First-principles data

Q: What does HISS give for H interstitial in amorphous In-Ga-Zn-O (In:Ga:Zn = 1:1:4) (Fermi level at the conduction band minimum, against ½H2) (remark: a learned potential made the glass; not checked against measurements)?
A: The standard deviation over samples of the formation energy at the most stable site (charge +1) is 0.18 eV and the standard deviation over samples of the formation energy at the most stable site (charge -1, counting only the hydride at -1) is 0.24 eV.

Q: What does HISS give for H_i in amorphous Ga2O3 (Fermi level at the conduction band minimum, against ½H2) (remark: a learned potential made the glass; not checked against measurements)?
A: The standard deviation over samples of the formation energy at the most stable site (charge +1) is 0.21 eV and the standard deviation over samples of the formation energy at the most stable site (charge -1, counting only the hydride at -1) is 0.26 eV.

Task: estimate the r²SCAN result for H interstitial in amorphous In-Ga-Zn-O (In:Ga:Zn = 3:2:1) (Fermi level at the conduction band minimum, against ½H2) (remark: a learned potential made the glass; not checked against measurements).
Answer: standard deviation over samples of the formation energy at the most stable site (charge +1) 0.14 eV and standard deviation over samples of the formation energy at the most stable site (charge -1, counting only the hydride at -1) 0.23 eV

Task: estimate the r²SCAN result for H interstitial in amorphous In-Ga-Zn-O (In:Ga:Zn = 2:1:3) (Fermi level at the conduction band minimum, against ½H2) (remark: a learned potential made the glass; not checked against measurements).
Answer: standard deviation over samples of the formation energy at the most stable site (charge +1) 0.16 eV and standard deviation over samples of the formation energy at the most stable site (charge -1, counting only the hydride at -1) 0.13 eV

Q: What does HSE06 give for an O vacancy in amorphous In-Ga-Zn oxide (In:Ga:Zn = 2:3:1) (Fermi level at the conduction band minimum, against ½O2) (remark: a learned potential made the glass; not checked against measurements)?
A: The standard deviation over samples of the formation energy at the most stable site (charge +2) is 0.18 eV and the standard deviation over samples of the formation energy at the most stable site (charge 0) is 0.15 eV.

Task: estimate the r²SCAN result for O-vacancy defect in an a-Ga-Zn-O film composition of Ga:Zn = 5:1 (atomic) (Fermi level at the conduction band minimum, against ½O2) (remark: a learned potential made the glass; not checked against measurements).
Answer: standard deviation over samples of the formation energy at the most stable site (charge +2) 0.24 eV and standard deviation over samples of the formation energy at the most stable site (charge 0) 0.19 eV

Q: What does r²SCAN give for interstitial H in amorphous In-Ga-Zn oxide (In:Ga:Zn = 3:1:2) (Fermi level at the conduction band minimum, against ½H2) (remark: a learned potential made the glass; not checked against measurements)?
A: The standard deviation over samples of the formation energy at the most stable site (charge +1) is 0.15 eV and the standard deviation over samples of the formation energy at the most stable site (charge -1, counting only the hydride at -1) is 0.21 eV.

Q: What does HISS give for interstitial H in amorphous In-Zn oxide (In:Zn = 1:1) (Fermi level at the conduction band minimum, against ½H2) (remark: a learned potential made the glass; not checked against measurements)?
A: The standard deviation over samples of the formation energy at the most stable site (charge +1) is 0.15 eV and the standard deviation over samples of the formation energy at the most stable site (charge -1, counting only the hydride at -1) is 0.18 eV.

Task: estimate the r²SCAN result for O-site vacancy in amorphous quaternary In–Ga–Zn–O, In:Ga:Zn = 2:1:2 (Fermi level at the conduction band minimum, against ½O2) (remark: a learned potential made the glass; not checked against measurements).
Answer: standard deviation over samples of the formation energy at the most stable site (charge +2) 0.15 eV and standard deviation over samples of the formation energy at the most stable site (charge 0) 0.14 eV

Task: estimate the r²SCAN result for interstitial H in amorphous InGaZnO4 of low density (5.24 g/cm³) (Fermi level at the conduction band minimum, against ½H2) (remark: a learned potential made the glass; not checked against measurements).
Answer: standard deviation over samples of the formation energy at the most stable site (charge +1) 0.11 eV and standard deviation over samples of the formation energy at the most stable site (charge -1, counting only the hydride at -1) 0.21 eV

Q: What does HISS give for H interstitial in amorphous In-Ga-Zn-O (In:Ga:Zn = 4:2:3) (Fermi level at the conduction band minimum, against ½H2) (remark: a learned potential made the glass; not checked against measurements)?
A: The standard deviation over samples of the formation energy at the most stable site (charge +1) is 0.18 eV and the standard deviation over samples of the formation energy at the most stable site (charge -1, counting only the hydride at -1) is 0.40 eV.

Q: What does r²SCAN give for H interstitial in amorphous In-Ga-Zn-O (In:Ga:Zn = 10:1:1) (Fermi level at the conduction band minimum, against ½H2) (remark: a learned potential made the glass; not checked against measurements)?
A: The standard deviation over samples of the formation energy at the most stable site (charge +1) is 0.10 eV and the standard deviation over samples of the formation energy at the most stable site (charge -1, counting only the hydride at -1) is 0.13 eV.

Task: estimate the HSE06 (relaxed in HSE06) result for O-vacancy defect in an a-In-Ga-O film composition of In:Ga = 2:1 (atomic) (Fermi level at the conduction band minimum, against ½O2) (remark: a learned potential made the glass; not checked against measurements).
Answer: standard deviation over samples of the formation energy at the most stable site (charge +2) 0.23 eV and standard deviation over samples of the formation energy at the most stable site (charge 0) 0.27 eV